First-principles data

With r2SCAN, we obtain for Hf₂HgI₂Br₂ (space group C2/m, monoclinic) (cell parameters taken from Ti₂HgI₂Br₂) a softest optical mode frequency at q = 0 (negative if unstable) of 16.10 cm⁻¹. With PBEsol, we obtain for InGa3AlN5 (space group R3m) a softest optical mode frequency at q = 0 (negative if unstable) of 66.96 cm⁻¹. With HSE06, we obtain for SrCaWMoO8 (space group I-4) a softest optical mode frequency at q = 0 (negative if unstable) of 88.42 cm⁻¹. With PBEsol, we obtain for VTa₄HfC₆ (space group P3̄m1, trigonal) a softest optical mode frequency at q = 0 (negative if unstable) of 78.31 cm⁻¹. Calculations on MgO (space group R3m) with rigid-ion Morse (force field) yield a softest optical mode frequency at q = 0 (negative if unstable) of 84.83 cm⁻¹. Calculations on BiSBr (space group P21/m) with vdW-DF-C09 yield a softest optical mode frequency at q = 0 (negative if unstable) of 39.40 cm⁻¹. Calculations on AlB2-type chromium diboride ((112̄0) biaxial strain, ε = +1.5%) with MACE-MPA-0 (machine-learned potential) yield a softest optical mode frequency at q = 0 (negative if unstable) of 346.7 cm⁻¹. With r2SCAN, we obtain for Ba3CoO6 (space group C2/m) a softest optical mode frequency at q = 0 (negative if unstable) of 81.01 cm⁻¹. Calculations on alpha-cristobalite silicon(IV) oxide (space group P4₁2₁2, tetragonal) (uniaxial [001] strain of +1%) with PBEsol yield a softest optical mode frequency at q = 0 (negative if unstable) of 29.87 cm⁻¹. With MACE-MPA-0 (machine-learned potential), we obtain for SrNi₄O₈ (space group R3̄m, rhombohedral) a softest optical mode frequency at q = 0 (negative if unstable) of 79.81 cm⁻¹. Calculations on Al4P3As (space group P-4m2) with GFN1-xTB (tight binding) yield a softest optical mode frequency at q = 0 (negative if unstable) of 75.57 cm⁻¹. Calculations on Hf₃TiSe₈ (space group C2/m, monoclinic) with PBEsol yield a softest optical mode frequency at q = 0 (negative if unstable) of 48.26 cm⁻¹. With PBEsol, we obtain for TaW₂ReP₄ (space group P6̄m2, hexagonal) a softest optical mode frequency at q = 0 (negative if unstable) of 95.19 cm⁻¹, a 300 K lattice-scattering resistivity in the basal plane of 27.00 micro-ohm cm, an electron-phonon interaction constant lambda of 0.469 and an electron mean free path (EMFP) at 300 K of 5.284 nm. With PET-OMAD-S (machine-learned potential), we obtain for Ga3NSb2 (space group I-4m2) (on the lattice of In3NSb2) a softest optical mode frequency at q = 0 (negative if unstable) of -138.3 cm⁻¹. With r2SCAN+D3(BJ), we obtain for KLaTi2O6 (space group Imm2) a softest optical mode frequency at q = 0 (negative if unstable) of -71.71 cm⁻¹, a mean electronic dielectric constant ε_∞ of 5.915 and a directionally averaged long-wavelength refractive index of 2.432. Calculations on CaCu4P2 (space group R-3m) (+1% biaxial strain in the (0001) plane, other dimensions held) with r2SCAN yield a softest optical mode frequency at q = 0 (negative if unstable) of 63.05 cm⁻¹. With PBEsol, we obtain for Sb2O2Se (space group I4/mmm) a softest optical mode frequency at q = 0 (negative if unstable) of -50.75 cm⁻¹. Calculations on P4Se3 (space group Pnma) (on the lattice of As4Se3) with PET-OMat-S+D3(BJ) (machine-learned potential) yield a softest optical mode frequency at q = 0 (negative if unstable) of 16.63 cm⁻¹. Calculations on Sr2Mg2HfScPt4 (space group C222) with PET-OMat-S (machine-learned potential) yield a softest optical mode frequency at q = 0 (negative if unstable) of 62.57 cm⁻¹. With rev-vdW-DF2, we obtain for tetragonal platinous sulfide (uniaxial strain ∥ [100]: -1.5%, transverse dimensions constant) a softest optical mode frequency at q = 0 (negative if unstable) of 103.9 cm⁻¹. Calculations on HfCu4ZnAl2 (space group P4/mmm) with PBEsol yield a softest optical mode frequency at q = 0 (negative if unstable) of 67.18 cm⁻¹. Calculations on beryllium selenide (space group P4₂/mnm, tetragonal) with GFN1-xTB (tight binding) yield a softest optical mode frequency at q = 0 (negative if unstable) of 56.72 cm⁻¹. With PBEsol, we obtain for Au₃VSSe₃ (space group R3m, rhombohedral) (cell parameters taken from Ag₃VSSe₃) a softest optical mode frequency at q = 0 (negative if unstable) of 33.78 cm⁻¹. Calculations on MoNiCu₂ (space group P4mm, tetragonal) with PBEsol yield a softest optical mode frequency at q = 0 (negative if unstable) of 136.9 cm⁻¹, a 300 K lattice-scattering resistivity in the basal plane of 14.89 micro-ohm cm, a phonon-limited electrical resistivity ρ_c at 300 K of 28.83 micro-ohm cm, an electron-phonon interaction constant lambda of 0.402 and an electron mean free path (EMFP) at 300 K of 5.853 nm.